## lead arsenite (PbAs₂O₄) (P2₁/c, no. 14), evaluated at temperature T = 300 K
r2SCAN results
cubic forces at classical thermal displacements percent of harmonic: 16
four phonon percent of heat carrying phonons scattering: 15
tunnelling percent of conductivity: 16